chalcopyrite zinc silicon arsenide(110) by r2SCAN+rVV10 => surface energy 0.91 J m⁻²
Na3Y(CO3)3 in Ama2, (011) surface by r2SCAN+rVV10 (remark: may be polar) => surface energy 1.04 J m⁻²